PuRh3 [Pm-3m], biaxially strained by +2.4% in the (111) plane by DFT-r2SCAN => lattice constant a 4.002 Å, density 14.34 g/cm³, mean distance to the nearest neighbour 2.785 Å, shortest distance from Pu to its first shell of neighbours 2.785 Å, longest distance from Pu to its first shell of neighbours 2.874 Å, strain normal to the (111) plane -2.387 % [expt.: unstrained PuRh3 (AuCu3 type, Pm-3m): a = 4.01 Å (polycrystal, 298 K, X-ray powder diffraction)]